Relaxed structures from a DFT study of these cases:
- an O vacancy with added S near the interface of amorphous Al2O3 on amorphous InGaZnO4
- an O vacancy near the interface of amorphous Al2O3 on amorphous InGaZnO4

They can include metastable forms and reference structures, such as a clean host or a free molecule. Learned potentials proposed many of the starting structures, and made any amorphous part.

A periodic cell (Al52Ga20In20O157SZn20, charge +6), relaxed in HSE06:
270
Lattice="11 0 0 0 11 0 0 0 25.6374" pbc="T T T"
Ga 8.288 3.626 0.249
O 0.213 9.89 0.208
O 5.471 7.107 0.297
O 7.487 9.411 0.312
In 2.562 3.916 0.475
Zn 6.822 0.201 0.613
Zn 3.514 0.52 0.661
Ga 5.671 5.292 0.938
O 8.956 5.217 0.996
In 9.373 9.047 0.98
O 5.904 3.253 1.147
In 10.913 6.104 1.104
In 3.503 7.464 1.096
O 1.361 7.692 1.125
O 3.837 5.312 1.428
O 9.061 2.596 1.616
Zn 10.953 2.919 1.631
O 0.426 0.976 1.711
O 3.166 2.2 1.707
O 3.237 9.88 1.681
Zn 1.376 9.648 1.788
O 0.89 4.51 2.213
O 5.699 0.295 2.308
O 8.756 10.544 2.419
Ga 5.528 2.129 2.485
O 9.619 7.491 2.461
O 6.384 5.74 2.683
Zn 8.374 5.831 2.757
Ga 10.292 0.364 2.964
O 4.276 7.771 3.058
Zn 8.616 2.878 3.435
O 0.3 9.776 3.438
Ga 2.761 2.142 3.487
In 4.154 9.989 3.507
Zn 4.841 4.868 3.664
O 6.928 2.044 3.785
O 1.04 6.812 3.786
O 4.51 2.86 3.867
Ga 10.663 8.013 3.891
In 7.304 10.922 3.883
Ga 1.377 4.985 3.958
In 5.99 7.468 4.222
O 9.277 4.493 4.269
Zn 2.861 7.234 4.305
O 9.958 1.506 4.358
O 1.553 3.116 4.418
O 2.888 0.573 4.459
O 5.885 9.578 4.54
O 3.176 5.3 4.6
O 7.894 7.137 4.872
Zn 1.425 10.241 4.97
O 2.899 9.006 5.065
Zn 10.767 3.324 5.307
O 6.137 4.582 5.279
Ga 5.84 2.756 5.352
O 8.328 10.305 5.625
O 10.52 8.297 5.681
In 8.156 5.273 5.805
O 0.82 5.01 5.956
O 5.03 7.074 6.068
In 9.72 0.66 6.316
O 7.061 1.717 6.271
In 2.764 4.157 6.4
Zn 2.996 1.097 6.49
In 8.583 8.376 6.51
O 4.361 2.546 6.554
Zn 0.237 6.702 6.647
O 0.643 10.832 6.634
In 3.857 8.542 6.834
O 9.918 2.691 6.937
Zn 5.546 5.569 7.197
O 4.337 10.674 7.225
In 6.558 0.015 7.335
O 1.811 2.526 7.303
O 9.302 6.464 7.283
O 1.726 7.861 7.477
O 7.321 4.612 7.614
O 7.062 9.054 7.797
Ga 0.785 9.423 7.802
In 7.98 2.688 7.979
O 4.025 4.636 8.066
O 8.556 0.587 8.15
Ga 4.516 2.765 8.499
In 0.294 3.043 8.569
O 10.141 9.127 8.645
O 6.167 1.891 8.786
Zn 8.374 5.668 8.882
O 4.115 8.526 8.904
Ga 3.902 10.508 9.077
O 5.95 6.315 9.162
O 1.985 10.013 9.161
O 3.413 1.392 9.356
O 9.324 3.789 9.374
Zn 2.341 7.811 9.473
In 6.184 8.335 9.501
O 10.797 1.356 9.916
In 9.353 10.758 9.854
Zn 1.564 0.622 10.04
O 5.551 10.36 10.018
Ga 4.701 5.354 10.084
Ga 10.062 7.884 10.1
O 1.484 3.757 10.242
O 0.663 7.056 10.159
O 8.341 7.165 10.153
O 4.589 3.538 10.317
Zn 6.283 1.19 10.581
O 3.233 6.415 10.693
In 9.396 2.591 11.023
Ga 3.019 2.831 10.977
O 8.178 0.996 11.083
O 9.917 9.322 11.322
In 1.375 5.518 11.39
O 2.295 1.263 11.702
O 10.153 5.6 11.752
Zn 7.355 6.632 11.805
O 5.489 5.898 11.869
O 3.278 9.157 11.906
Ga 4.26 7.46 11.981
Zn 4.933 10.242 12.048
O 5.888 8.447 12.071
O 5.237 1.112 12.218
O 8.142 4.589 12.473
O 3.003 3.888 12.57
O 10.185 3.389 12.736
S 9.665 4.811 12.914
Ga 9.821 8.758 13.061
O 8.242 7.742 13.235
Ga 1.696 0.945 13.305
Zn 4.437 5.035 13.33
O 0.537 7.929 13.378
Ga 2.259 8.794 13.403
O 3.374 7.061 13.533
O 1.064 5.225 13.58
Ga 5.909 1.747 13.736
O 5.645 3.601 13.792
Ga 6.663 8.513 13.869
Al 1.979 3.774 13.957
Al 7.307 3.966 13.974
O 1.397 10.403 14.022
O 7.782 2.23 14.062
O 1.099 2.321 14.223
O 6.347 10.274 14.189
O 9.587 9.895 14.514
Al 0.628 6.612 14.599
In 9.04 0.864 15.024
O 7.372 5.4 14.978
O 3.081 9.023 15.116
O 5.762 7.536 15.272
O 5.232 1.377 15.439
O 10.138 7.014 15.439
Al 3.647 7.35 15.421
O 4.135 5.579 15.461
O 2.939 3.407 15.594
O 1.923 6.621 15.746
Al 1.947 10.186 15.848
Al 6.083 10.86 15.829
Al 5.811 5.661 15.943
Al 9.879 8.784 15.934
Al 8.553 6.369 16.024
Al 1.197 2.353 16.139
O 10.394 1.909 16.168
O 2.141 0.882 16.268
O 0.642 4.127 16.308
Al 2.388 5.015 16.313
O 8.231 8.163 16.302
O 7.739 0.112 16.409
Al 4.521 2.707 16.431
O 0.418 9.458 16.483
O 5.754 3.989 16.753
O 5.448 9.611 16.83
Al 9.882 3.455 16.919
O 8.899 4.92 16.974
Al 6.57 8.189 16.965
O 8.097 2.616 17.268
O 6.778 6.316 17.335
O 3.934 7.511 17.369
Al 7.31 4.13 17.618
O 2.668 10.017 17.644
Al 7.839 1.018 17.938
O 4.149 1.902 17.938
Al 4.153 9.172 17.93
O 2.586 5.085 18.025
O 1.421 2.428 18.088
Al 2.557 0.917 18.207
Al 0.944 9.407 18.241
Al 2.833 6.757 18.564
O 1.408 7.757 18.649
O 6.361 0.447 18.662
O 10.235 3.33 18.663
Al 1.155 4.184 18.733
O 6.792 8.423 18.717
O 10.232 8.934 18.747
O 9.335 0.672 18.794
O 0.859 0.105 18.887
Al 10.857 1.661 18.937
O 0.059 5.563 18.898
Al 7.223 6.726 19.16
O 7.527 4.564 19.305
O 8.946 6.67 19.337
Al 10.702 7.261 19.345
Al 9.422 4.902 19.405
Al 5.015 1.372 19.522
O 4.54 9.307 19.631
Al 9.45 10.152 19.732
O 3.313 0.698 19.905
Al 6.304 9.827 19.87
O 3.54 6.616 20.159
O 6.014 6.233 20.334
O 5.936 2.71 20.415
O 1.868 4.137 20.415
O 7.941 10.115 20.522
O 0.454 1.801 20.597
Al 0.944 0.063 20.813
Al 6.163 4.487 20.771
O 1.93 9.587 20.773
O 5.597 0.27 20.961
Al 3.665 10.18 21.006
O 9.784 4.586 21.079
O 0.079 7.294 21.067
Al 2.942 5.34 21.19
Al 4.968 7.423 21.205
O 10.37 10.333 21.167
O 6.242 8.682 21.482
Al 1.298 2.923 21.577
Al 6.597 1.6 21.749
O 4.386 4.435 21.698
Al 1.61 8.064 21.799
Al 0.073 5.671 21.951
O 3.579 8.413 22.004
O 8.217 2.294 22.217
Al 7.602 9.572 22.168
O 7.156 4.775 22.285
O 1.859 6.23 22.251
O 2.667 2.338 22.543
Al 8.81 4.092 22.472
O 1.002 0.301 22.599
O 0.521 3.959 22.715
O 3.832 10.87 22.767
Al 4.127 3.209 22.921
Al 10.573 10.15 22.938
O 5.084 6.688 23.017
O 9.04 9.001 23.038
O 7.122 0.103 23.076
O 5.557 2.182 23.122
O 9.783 5.835 23.201
Al 2.452 0.75 23.343
O 0.726 8.748 23.288
Al 6.498 5.785 23.586
Al 4.128 8.082 23.639
Al 5.364 10.975 23.662
Al 8.556 1.51 23.792
Al 9.25 7.38 23.781
O 9.954 0.475 24.191
O 9.287 3.447 24.192
O 7.525 7.133 24.166
O 5.392 9.231 24.197
Al 0.047 3.921 24.365
O 4.056 3.461 24.672
O 2.835 8.051 24.79
O 2.107 0.515 25.003
Al 5.708 2.658 25.009
O 6.554 4.602 24.959
Al 1.024 8.353 25.011
Al 6.518 8.24 25.127
O 5.161 0.825 25.242
O 7.463 1.933 25.162
O 1.005 5.114 25.235
O 10.234 7.617 25.244
O 0.573 2.578 25.373
Al 0.394 0.744 25.476

A periodic cell (Al52Ga20In20O157SZn20, charge +5, net moment 1 μB), relaxed in HSE06:
270
Lattice="11 0 0 0 11 0 0 0 25.6374" pbc="T T T"
O 7.518 9.477 0.242
O 0.234 9.937 0.202
Ga 8.283 3.766 0.27
In 2.576 3.962 0.486
O 5.617 7.185 0.577
Zn 6.952 0.27 0.732
Zn 3.537 0.583 0.695
Ga 5.664 5.316 1.016
In 9.372 9.126 0.988
O 5.814 3.275 1.139
O 8.972 5.318 1.111
In 3.535 7.511 1.083
In 10.934 6.164 1.168
O 1.375 7.749 1.155
O 3.817 5.379 1.388
O 9.083 2.68 1.559
Zn 10.983 2.941 1.613
O 0.39 0.999 1.716
O 3.086 2.242 1.722
O 3.249 9.942 1.706
Zn 1.386 9.707 1.797
O 0.901 4.512 2.242
O 5.723 0.36 2.394
O 8.659 10.695 2.357
Ga 5.584 2.191 2.523
O 9.611 7.603 2.484
O 6.348 5.652 2.804
Zn 8.364 5.964 2.853
Ga 10.227 0.397 2.97
O 4.243 7.788 3.063
Zn 8.684 2.981 3.373
O 0.273 9.821 3.435
Ga 2.744 2.141 3.501
In 4.185 9.999 3.525
O 6.992 2.243 3.76
Zn 4.851 4.832 3.818
O 0.995 6.789 3.762
O 4.495 2.833 3.904
Ga 10.677 8.061 3.909
In 7.267 0.046 4.05
Ga 1.341 4.966 3.994
Zn 2.817 7.228 4.244
In 5.979 7.459 4.181
O 9.359 4.494 4.346
O 9.972 1.565 4.371
O 2.881 0.57 4.465
O 1.57 3.106 4.497
O 5.924 9.522 4.518
O 3.15 5.301 4.643
O 7.894 7.005 4.796
Zn 1.432 10.252 4.942
O 2.874 8.985 5.046
O 8.677 10.159 5.326
Ga 5.779 2.619 5.386
Zn 10.746 3.296 5.385
O 6.11 4.46 5.443
O 10.578 8.236 5.716
In 8.148 5.165 5.844
O 6.702 1.134 5.932
O 0.791 4.984 5.987
O 5.048 7.038 6.047
In 9.73 0.62 6.289
In 2.703 4.116 6.422
In 8.567 8.354 6.38
Zn 2.897 1.053 6.518
O 4.283 2.522 6.6
O 0.689 10.827 6.644
Zn 0.184 6.645 6.669
In 3.828 8.477 6.805
O 9.896 2.629 7.036
Zn 5.492 5.473 7.127
O 4.135 10.605 7.244
O 9.2 6.46 7.266
O 1.806 2.504 7.406
O 1.733 7.806 7.457
In 6.353 10.969 7.547
O 7.418 4.414 7.677
O 7.057 8.996 7.68
Ga 0.782 9.374 7.755
O 8.473 0.507 8.022
O 3.982 4.645 8.096
In 8.109 2.598 8.312
Ga 4.438 2.732 8.516
O 10.139 9.034 8.582
O 6.138 1.908 8.695
In 0.291 2.878 8.71
Zn 8.079 5.821 8.792
O 4.118 8.441 8.909
O 5.986 6.255 9.048
Ga 3.821 10.412 9.099
O 1.946 9.87 9.213
Zn 2.306 7.713 9.405
In 6.194 8.305 9.414
O 3.422 1.309 9.479
O 9.426 3.49 9.727
O 5.634 10.374 9.717
In 9.274 10.623 9.733
O 10.814 1.093 9.861
Ga 4.69 5.321 10.011
Ga 10.077 7.811 10.048
O 0.64 6.915 10.101
O 8.302 7.207 10.119
Zn 1.55 0.387 10.248
O 4.552 3.501 10.305
O 1.462 3.654 10.335
Zn 6.172 1.145 10.522
O 3.239 6.415 10.66
O 8.058 0.903 10.822
Ga 3.015 2.695 11.027
In 9.576 2.169 11.314
O 9.936 9.245 11.255
In 1.447 5.455 11.38
O 5.508 5.945 11.737
O 2.131 1.252 11.825
O 10.124 5.677 11.785
Zn 7.328 6.709 11.762
Ga 4.258 7.522 11.907
O 3.312 9.223 11.931
O 5.891 8.501 12.011
O 5.193 1.16 12.189
Zn 4.934 10.282 12.397
O 3.051 3.913 12.525
O 8.051 4.676 12.463
S 9.588 4.61 12.64
O 10.172 1.106 12.924
Ga 9.824 8.771 13.014
Ga 0.992 1.02 13.209
O 8.235 7.742 13.194
Zn 4.416 5.172 13.253
O 0.58 7.949 13.309
Ga 2.208 8.95 13.379
O 1.062 5.189 13.535
O 3.498 7.02 13.498
Ga 5.845 1.913 13.671
O 5.589 3.752 13.806
Ga 6.672 8.489 13.843
Al 2.078 3.771 13.936
O 7.724 2.349 13.977
Al 7.264 4.054 14.003
O 1.414 10.507 14.043
O 6.21 10.238 14.113
O 1.066 2.464 14.274
Al 0.648 6.616 14.515
O 9.552 9.819 14.49
In 9.145 0.919 14.782
O 7.403 5.468 14.993
O 3.082 9.056 15.06
O 5.802 7.574 15.274
O 5.232 1.438 15.367
O 10.152 7.009 15.359
Al 3.642 7.389 15.386
O 4.137 5.648 15.545
O 2.978 3.47 15.57
O 1.921 6.649 15.681
Al 6.098 10.92 15.748
Al 1.963 10.276 15.795
Al 9.915 8.791 15.894
Al 5.817 5.72 15.961
Al 8.595 6.399 16.033
Al 1.158 2.41 16.128
O 7.77 0.24 16.233
O 10.36 1.954 16.165
O 2.127 0.955 16.293
Al 2.409 5.058 16.293
O 8.285 8.172 16.341
Al 4.54 2.769 16.385
O 0.654 4.179 16.41
O 0.437 9.504 16.443
O 5.789 4.032 16.726
O 5.499 9.679 16.812
Al 9.853 3.472 16.951
O 8.909 4.976 17.015
Al 6.61 8.233 16.966
O 8.1 2.692 17.304
O 3.917 7.595 17.329
O 6.765 6.366 17.359
Al 7.306 4.197 17.648
O 2.698 10.082 17.611
Al 7.9 1.044 17.83
O 4.197 1.964 17.892
Al 4.174 9.236 17.894
O 2.586 5.146 18.001
O 1.429 2.469 18.108
Al 2.577 0.985 18.171
Al 0.932 9.482 18.188
Al 2.783 6.827 18.479
O 6.429 0.483 18.613
O 1.388 7.843 18.609
O 10.244 3.38 18.691
Al 1.135 4.246 18.674
O 6.809 8.474 18.72
O 10.227 9 18.728
O 9.364 0.712 18.758
O 0.89 0.138 18.907
O 0.057 5.641 18.883
Al 10.889 1.708 18.952
Al 7.231 6.754 19.181
O 7.515 4.669 19.328
Al 10.706 7.338 19.347
Al 9.436 4.973 19.408
O 8.952 6.743 19.374
Al 5.078 1.458 19.465
O 4.561 9.262 19.643
Al 9.478 10.218 19.736
O 3.369 0.767 19.837
Al 6.367 9.913 19.839
O 3.488 6.697 20.061
O 5.96 6.324 20.326
O 5.965 2.757 20.43
O 1.859 4.212 20.384
O 7.972 10.188 20.542
O 0.487 1.839 20.612
Al 0.983 0.103 20.834
Al 6.124 4.567 20.815
Al 4.878 7.693 20.837
O 2.047 9.68 20.845
O 5.566 0.304 20.882
Al 3.759 10.361 20.996
O 9.8 4.644 21.078
Al 2.949 5.423 21.139
O 0.129 7.366 21.057
O 10.419 10.357 21.164
O 6.241 8.729 21.451
Al 1.33 2.993 21.562
O 4.379 4.508 21.654
Al 6.581 1.62 21.813
Al 1.663 8.124 21.821
Al 0.098 5.734 21.947
O 3.634 8.329 22.021
O 1.88 6.273 22.243
Al 7.59 9.605 22.175
O 8.229 2.329 22.258
O 7.167 4.841 22.303
O 2.706 2.395 22.522
Al 8.818 4.15 22.459
O 1.027 0.356 22.622
O 0.544 4.011 22.714
O 3.88 10.922 22.779
Al 4.141 3.318 22.935
Al 10.59 10.201 22.947
O 7.001 0.102 23.029
O 9.048 9.059 23.035
O 5.594 2.341 23.136
O 9.808 5.902 23.193
O 0.74 8.792 23.296
Al 2.488 0.813 23.352
O 5.026 6.492 23.474
Al 6.557 5.785 23.684
Al 4.14 7.953 23.651
Al 9.275 7.442 23.798
Al 5.358 10.864 23.768
Al 8.654 1.68 23.868
O 9.977 0.539 24.199
O 9.309 3.519 24.203
O 7.566 7.168 24.199
O 5.361 9.152 24.241
Al 0.08 3.976 24.368
O 4.059 3.486 24.692
O 2.831 8.073 24.797
O 2.144 0.564 25.012
Al 5.709 2.639 25.017
Al 1.032 8.39 25.028
O 6.686 4.639 25.074
O 7.481 1.971 25.187
Al 6.534 8.23 25.183
O 5.193 0.822 25.271
O 0.996 5.164 25.272
O 10.253 7.667 25.263
O 0.596 2.613 25.353
Al 0.424 0.782 25.481

A periodic cell (Al52Ga20In20O158Zn20), relaxed in r2SCAN:
270
Lattice="11 0 0 0 11 0 0 0 25.6374" pbc="T T T"
O 7.535 9.455 0.238
O 0.268 9.901 0.166
Ga 8.27 3.687 0.279
O 5.525 7.112 0.36
In 2.518 3.908 0.475
Zn 3.575 0.54 0.709
Zn 6.984 0.248 0.785
Ga 5.634 5.274 0.989
O 8.868 5.307 0.986
In 9.397 9.1 1.026
O 5.866 3.255 1.138
In 3.499 7.478 1.112
O 1.348 7.709 1.112
In 10.878 6.122 1.159
O 3.785 5.342 1.306
O 9.071 2.647 1.601
O 0.369 0.936 1.706
O 3.064 2.193 1.674
Zn 10.97 2.868 1.654
O 3.265 9.864 1.669
Zn 1.392 9.658 1.811
O 0.873 4.476 2.159
O 8.666 10.671 2.343
O 5.742 0.336 2.37
O 9.564 7.518 2.469
Ga 5.717 2.173 2.56
O 6.318 5.63 2.753
Zn 8.335 5.819 2.851
Ga 10.243 0.335 3.025
O 4.236 7.722 3.073
O 0.255 9.728 3.413
Ga 2.778 2.059 3.472
Zn 8.814 2.927 3.499
In 4.142 9.929 3.568
O 0.99 6.746 3.672
O 7.09 2.187 3.8
O 4.523 2.756 3.873
Zn 4.899 4.782 3.875
Ga 10.621 7.956 3.929
Ga 1.247 4.903 3.956
In 7.26 10.979 4.1
O 9.3 4.641 4.17
O 1.525 3.037 4.335
Zn 2.814 7.142 4.3
In 5.955 7.387 4.304
O 2.821 0.474 4.42
O 10.028 1.508 4.417
O 3.122 5.214 4.529
O 5.906 9.453 4.505
O 7.863 6.981 4.944
Zn 1.385 10.101 4.99
O 2.864 8.884 5.109
O 8.697 10.093 5.35
Ga 5.692 2.546 5.455
O 6.092 4.368 5.461
Zn 0.103 2.987 5.684
O 10.604 8.191 5.72
O 6.464 0.959 5.881
O 0.783 4.957 5.893
In 8.221 5.081 5.883
O 4.9 6.896 6.091
In 9.688 0.565 6.389
In 2.739 4.178 6.401
In 8.583 8.314 6.535
Zn 2.736 0.975 6.593
O 4.119 2.458 6.582
Zn 0.221 6.6 6.717
O 0.724 10.804 6.674
O 9.734 2.625 7.015
In 3.788 8.394 6.957
O 1.537 2.549 7.182
Zn 5.578 5.467 7.296
O 9.33 6.375 7.313
O 3.959 10.549 7.36
O 1.677 7.759 7.575
In 6.216 10.901 7.615
O 7.366 4.471 7.721
O 6.885 8.893 7.675
Ga 0.739 9.372 7.854
O 8.32 0.459 8.036
O 3.909 4.611 8.081
In 8.029 2.588 8.381
Ga 4.332 2.753 8.524
O 10.017 9.093 8.539
O 6.008 1.919 8.58
In 0.26 2.966 8.799
Zn 8.482 5.569 8.919
O 4.049 8.421 9.093
O 5.827 6.224 9.153
Ga 3.714 10.365 9.261
O 1.82 9.815 9.357
O 3.282 1.324 9.524
O 9.419 3.859 9.549
Zn 2.178 7.622 9.542
In 6.219 8.254 9.558
O 10.741 1.157 9.697
O 5.568 10.459 9.79
In 9.171 10.833 9.862
Ga 9.947 7.913 10.028
Ga 4.583 5.306 10.147
O 8.255 7.146 10.076
O 0.413 6.859 10.197
Zn 1.331 0.345 10.346
O 4.543 3.463 10.308
O 1.602 3.734 10.276
Zn 6.016 1.333 10.485
O 7.982 1.472 10.58
O 3.053 6.349 10.787
Ga 2.963 2.605 11.075
O 9.87 9.341 11.271
In 8.98 3.008 11.47
In 1.121 5.362 11.513
Zn 7.404 6.421 11.728
O 5.362 5.985 11.827
O 1.795 1.304 11.873
Ga 4.193 7.573 11.859
O 5.878 8.525 11.893
O 3.322 9.343 11.871
O 7.815 4.592 12.075
O 5.213 1.228 12.219
Zn 5.01 10.33 12.319
O 10.722 3.674 12.421
O 3.441 3.428 12.7
O 10.422 5.834 13.02
Ga 9.853 8.645 12.997
O 8.228 7.671 13.086
Ga 0.578 1.041 13.258
Zn 4.291 5.191 13.294
O 0.666 7.969 13.258
Ga 2.267 9.029 13.378
O 10.171 4.489 13.476
O 3.505 7.265 13.524
Ga 5.823 2.16 13.635
O 7.785 2.424 13.721
Al 7.467 4.21 13.725
O 1.738 5.147 13.673
Ga 6.677 8.424 13.699
Al 2.302 3.51 13.96
O 5.727 3.986 13.991
O 6.255 10.179 14.006
O 1.419 10.572 14.031
O 1.12 2.389 14.388
Al 0.691 6.511 14.365
O 9.552 9.691 14.461
In 9.286 0.911 14.608
O 7.591 5.442 14.972
O 3.13 9.163 15.116
O 5.906 7.518 15.206
O 5.298 1.465 15.313
O 10.292 7.001 15.416
Al 3.603 7.446 15.374
O 4.144 5.695 15.472
Al 6.172 10.915 15.6
O 3.05 3.429 15.67
O 1.905 6.723 15.678
Al 5.879 5.617 15.776
Al 1.949 10.331 15.762
Al 9.989 8.746 15.878
Al 8.741 6.372 15.991
O 7.832 0.296 16.106
Al 1.186 2.4 16.19
Al 2.455 5.108 16.201
O 10.412 1.909 16.305
O 2.176 0.958 16.365
Al 4.582 2.722 16.411
O 8.365 8.11 16.386
O 0.697 4.177 16.53
O 0.463 9.538 16.469
O 5.767 4.02 16.742
O 5.583 9.686 16.715
Al 6.639 8.169 16.865
Al 9.839 3.448 16.955
O 8.976 5.005 17.093
O 8.092 2.726 17.263
O 6.742 6.279 17.326
O 3.976 7.624 17.311
Al 7.301 4.257 17.596
Al 7.929 1.047 17.728
O 2.728 10.081 17.665
Al 4.252 9.281 17.823
O 4.248 1.894 17.917
O 2.644 5.191 17.951
Al 2.608 0.96 18.205
O 1.481 2.458 18.173
Al 1.002 9.462 18.195
Al 1.166 4.27 18.548
Al 2.893 6.847 18.496
O 6.491 0.467 18.587
O 6.804 8.441 18.647
O 9.356 0.703 18.735
O 10.241 3.365 18.697
O 1.45 7.818 18.652
O 10.28 8.98 18.74
O 0.886 0.129 18.916
Al 10.895 1.704 18.909
O 0.081 5.636 18.894
Al 7.231 6.751 19.111
O 7.536 4.606 19.314
Al 10.725 7.321 19.33
Al 9.448 4.951 19.357
O 8.952 6.728 19.372
Al 5.117 1.395 19.46
O 4.594 9.383 19.559
Al 9.492 10.209 19.696
Al 6.368 9.86 19.78
O 3.371 0.771 19.91
O 3.576 6.674 20.117
O 1.867 4.195 20.337
O 6.04 6.266 20.325
O 5.982 2.726 20.412
O 7.986 10.098 20.494
O 0.437 1.82 20.617
Al 6.207 4.511 20.735
Al 0.969 0.097 20.814
O 1.996 9.645 20.793
O 5.651 0.286 20.886
Al 3.742 10.255 20.962
O 9.801 4.631 21.052
Al 2.957 5.37 21.104
O 0.109 7.351 21.058
Al 4.992 7.442 21.188
O 10.393 10.362 21.163
Al 1.321 2.984 21.506
O 6.258 8.695 21.464
O 4.394 4.46 21.647
Al 6.613 1.6 21.761
Al 1.654 8.105 21.78
Al 0.094 5.712 21.917
O 3.621 8.431 22
Al 7.617 9.585 22.139
O 8.246 2.305 22.216
O 1.898 6.255 22.207
O 7.176 4.796 22.274
Al 8.833 4.125 22.44
O 2.683 2.362 22.486
O 1.042 0.302 22.615
O 0.55 3.992 22.691
O 3.904 10.915 22.76
Al 4.14 3.242 22.891
Al 10.595 10.167 22.934
O 7.09 0.097 23.04
O 5.096 6.674 23.013
O 9.054 9.021 23.024
O 5.592 2.252 23.11
O 9.795 5.875 23.17
Al 2.499 0.785 23.334
O 0.746 8.754 23.276
Al 6.51 5.782 23.594
Al 4.136 8.055 23.635
Al 5.396 10.924 23.737
Al 8.629 1.608 23.825
Al 9.254 7.405 23.788
O 9.98 0.503 24.182
O 9.305 3.476 24.171
O 7.529 7.142 24.156
O 5.386 9.193 24.227
Al 0.066 3.94 24.348
O 4.034 3.444 24.647
O 2.836 8.027 24.77
O 2.172 0.548 25.003
Al 5.704 2.653 25.007
O 6.541 4.602 24.953
Al 1.025 8.345 25.01
O 7.49 1.967 25.167
O 0.959 5.165 25.217
O 10.228 7.644 25.245
Al 6.546 8.239 25.164
O 5.215 0.824 25.268
O 0.592 2.582 25.344
Al 0.443 0.743 25.481
